Simulation summary

- YBiMgSiO6 (Pc): r2SCAN meta-GGA formation energy from the elements -2.76 eV atom⁻¹
- LiSrP (P63/mmc): HSE06 hybrid DFT magnetic moment 0.00 μB/atom
- tetragonal Ni4Si (I4/m, #87): r2SCAN meta-GGA mass density 8.39 g/cm³, formation energy ΔEcp relative to the most competing phases 58 meV/atom, atomization energy per atom 4.93 eV atom⁻¹, electronic DOS g(EF) 0.88 per eV per atom
- Tl2YScTe4 (R-3m): the study of doping limits (r²SCAN+rVV10, against HSE06's band edges) Fermi-level limit for hole doping, measured upward from the top of the valence band -1.28 eV, n-type Fermi-level pinning position below the conduction band edge 0.33 eV
- monoclinic AsPS3 (P2_1/c, #14): HSE06+D3 magnetic moment 0.00 μB/atom
- ZnAu2O4 (C2/m): the study of doping limits (r²SCAN, against HSE06's band edges) Fermi-level limit for hole doping, measured upward from the top of the valence band 0.41 eV, n-type Fermi-level pinning position below the conduction band edge -0.01 eV
- orthorhombic LaDyAl2O6 (Pmn2_1, #31), element: O: SCAN (remark: 4f moments left out) binding energy Eb of the least strongly bound oxygen atom 6.96 eV, effective volume of the most weakly bound O atom 1.2 Å³, change in total magnetic moment of the cell on removing one O atom 0.00 μB
- tetragonal NaLi4Mg4Zn5BeAl5Te20 (I-4, #82): r2SCAN meta-GGA shear modulus of elasticity 17 GPa, Young modulus 44 GPa